Computed values

DFT (r2SCAN) predicts that a (001)-oriented surface of monoclinic RuNiSbTe3 (P2_1, #4) (slab: large) has an E_ads of OH (r2SCAN) of 0.52 eV, an E_ads of OOH (r2SCAN) of 3.63 eV and an OH adsorption energy minus OOH adsorption energy with the r2SCAN meta-GGA functional of -3.11 eV. DFT (r2SCAN) predicts that the (001) surface of LiNi8Ga3O16 (P-4m2) (slab: large) has an E_ads of OH (r2SCAN) of 0.91 eV, an E_ads of OOH (r2SCAN) of 3.71 eV and an OH adsorption energy minus OOH adsorption energy with the r2SCAN meta-GGA functional of -2.79 eV.